With GFN1-xTB (tight binding), we obtain for WMo₃S₈ (Imm2) (-1% biaxial strain in the (010) plane) (remark: doubtful: it relaxed to a cell whose proportions differ from the given one's by over 8%) an energy relative to the unstrained cell of 2.195 meV/atom and a mean in-plane stress, positive in tension of -2.057 GPa.

Calculations on MgCd2S3 (P63mc) (-2% biaxial strain in the (10-10) plane) with r2SCAN yield an energy relative to the unstrained cell of 5.241 meV/atom and a mean in-plane stress, positive in tension of -1.605 GPa.

Calculations on HfTiO₄ (Pmn2₁) (-2.4% biaxial strain in the (010) plane) with PBEsol (remark: doubtful) yield an energy relative to the unstrained cell of 10.80 meV/atom.

With LDA, we obtain for hexagonal BN (-0.8% uniaxial strain along [0001]) an energy relative to the unstrained cell of 0.200 meV/atom and a uniaxial stress, positive in tension of -0.271 GPa.

With PET-OMat-S (machine-learned potential), we obtain for NiZnSe₂ (R3̄m) (-2.4% biaxial strain in the (0001) plane) an energy relative to the unstrained cell of 7.556 meV/atom and a mean in-plane stress, positive in tension of -3.012 GPa.

With PBEsol, we obtain for cotunnite-type PbF₂ (+1% biaxial strain in the (010) plane, other dimensions held) an energy relative to the unstrained cell of 0.981 meV/atom and a mean in-plane stress, positive in tension of 0.957 GPa.

Calculations on GeSi₃ (P3m1) (-1% biaxial strain in the (10-10) plane) with Tersoff (force field) yield an energy relative to the unstrained cell of 2.486 meV/atom and a mean in-plane stress, positive in tension of -1.945 GPa.

With GFN1-xTB (tight binding), we obtain for Ti₂CN (Pmmn) (-0.8% uniaxial strain along [100]) an energy relative to the unstrained cell of 0.579 meV/atom and a uniaxial stress, positive in tension of -2.608 GPa.

Calculations on HfTi₇Si₈ (Pm) (+1% uniaxial strain along [010], other dimensions held) with MACE-MPA-0 (machine-learned potential) yield an energy relative to the unstrained cell of 1.229 meV/atom and a uniaxial stress, positive in tension of 2.596 GPa.

With PET-OMAD-S (machine-learned potential), we obtain for Li₂CdZnP₂ (R3m) (-2% biaxial strain in the (0001) plane) an energy relative to the unstrained cell of 6.331 meV/atom and a mean in-plane stress, positive in tension of -3.124 GPa.

Calculations on CdI2-type SnSe₂ (+2% biaxial strain in the (0001) plane, other dimensions held) with r2SCAN+rVV10 yield an energy relative to the unstrained cell of 8.582 meV/atom and a mean in-plane stress, positive in tension of 2.560 GPa.

Calculations on Hf2SSe3 (P3m1) (+2% biaxial strain in the (0001) plane) with r2SCAN+rVV10 yield an energy relative to the unstrained cell of 8.946 meV/atom and a mean in-plane stress, positive in tension of 2.914 GPa.

Calculations on SiO₂ (P6₂22) (+4.5% uniaxial strain along [1-100]) with CHGNet 0.3.0 (machine-learned potential) yield an energy relative to the unstrained cell of 9.568 meV/atom and a uniaxial stress, positive in tension of 5.117 GPa.

Calculations on In₅BN₄P₂ (P3m1) (+1% biaxial strain in the (0001) plane) with SevenNet-0+D3(BJ) (machine-learned potential) yield an energy relative to the unstrained cell of 1.275 meV/atom and a mean in-plane stress, positive in tension of 1.237 GPa.

Calculations on TiZrS₄ (P3̄m1) (-1.2% biaxial strain in the (0001) plane) with r2SCAN+D3(BJ) yield an energy relative to the unstrained cell of 3.652 meV/atom and a mean in-plane stress, positive in tension of -2.192 GPa.

With rigid-ion Morse (force field), we obtain for tetragonal ZrO₂ (-2.4% biaxial strain in the (001) plane) (remark: doubtful) an energy relative to the unstrained cell of 31.27 meV/atom and a mean in-plane stress, positive in tension of -19.75 GPa.

Calculations on La2Au2GeIn (P3m1) (+3% uniaxial strain along [1-100]) with PET-OMat-S (machine-learned potential) yield an energy relative to the unstrained cell of 2.993 meV/atom and a uniaxial stress, positive in tension of 1.322 GPa.

Calculations on ilmenite NaSbO₃ (R3̄) (-0.5% biaxial strain in the (0001) plane) with LDA yield an energy relative to the unstrained cell of 0.609 meV/atom and a mean in-plane stress, positive in tension of -1.503 GPa.

Calculations on Mg6CdZnSe8 (Cmmm) (-1% biaxial strain in the (100) plane) with CHGNet 0.3.0 (machine-learned potential) yield an energy relative to the unstrained cell of 1.100 meV/atom and a mean in-plane stress, positive in tension of -0.831 GPa.

Calculations on InNaO (P4/mmm) (+1.5% biaxial strain in the (001) plane, other dimensions held) with CHGNet 0.3.0 (machine-learned potential) yield an energy relative to the unstrained cell of 1.816 meV/atom and a mean in-plane stress, positive in tension of 1.041 GPa.

With MACE-MPA-0 (machine-learned potential), we obtain for VWC (Pmn2₁) (+1.6% uniaxial strain along [100]) an energy relative to the unstrained cell of 3.013 meV/atom and a uniaxial stress, positive in tension of 5.234 GPa.

Calculations on NdPt₅ (P6/mmm) (+2% uniaxial strain along [0001]) with SevenNet-l3i5 (machine-learned potential) yield an energy relative to the unstrained cell of 5.513 meV/atom and a uniaxial stress, positive in tension of 4.666 GPa.

Calculations on Co₃Pd₂Ni₃ (Pm) (+1% biaxial strain in the (001) plane) with EAM (force field) yield an energy relative to the unstrained cell of 2.201 meV/atom and a mean in-plane stress, positive in tension of 2.823 GPa.

Calculations on MgZnO2 (P3m1) (+2.4% biaxial strain in the (0001) plane) with PBE yield an energy relative to the unstrained cell of 8.106 meV/atom and a mean in-plane stress, positive in tension of 4.253 GPa.

With PBEsol, we obtain for rutile TiO₂ (+1% biaxial strain in the (001) plane) an energy relative to the unstrained cell of 2.070 meV/atom and a mean in-plane stress, positive in tension of 3.538 GPa.

Calculations on TaVN2 (Imm2) (-3% uniaxial strain along [010]) with PBE yield an energy relative to the unstrained cell of 23.19 meV/atom and a uniaxial stress, positive in tension of -25.14 GPa.

Calculations on CoPt3GeSi3 (Pm) (-2% biaxial strain in the (010) plane) with SevenNet-0 (machine-learned potential) yield an energy relative to the unstrained cell of 4.171 meV/atom and a mean in-plane stress, positive in tension of -2.446 GPa.

With PBE+D3(BJ), we obtain for CdTeMoO₆ (P4̄2₁m) (+2.4% biaxial strain in the (001) plane) an energy relative to the unstrained cell of 7.677 meV/atom and a mean in-plane stress, positive in tension of 3.708 GPa.

With PET-MAD-S 1.6 (machine-learned potential), we obtain for Zr3HfO8 (Pmm2) (+3% uniaxial strain along [001], other dimensions held) an energy relative to the unstrained cell of 8.605 meV/atom and a uniaxial stress, positive in tension of 7.734 GPa.

With GFN1-xTB (tight binding), we obtain for NbTi3C4 (Pmmm) (+1.2% biaxial strain in the (001) plane) an energy relative to the unstrained cell of 4.230 meV/atom and a mean in-plane stress, positive in tension of 5.812 GPa.

Calculations on FeNiB2 (Pmn21) (+2.4% biaxial strain in the (001) plane, other dimensions held) with PET-MAD-S 1.6 (machine-learned potential) yield an energy relative to the unstrained cell of 15.20 meV/atom and a mean in-plane stress, positive in tension of 12.44 GPa.

With PET-MAD-S 1.6+D3(BJ) (machine-learned potential), we obtain for β-BiI (C2/m) (+3% biaxial strain in the (001) plane) an energy relative to the unstrained cell of 6.571 meV/atom and a mean in-plane stress, positive in tension of 0.817 GPa.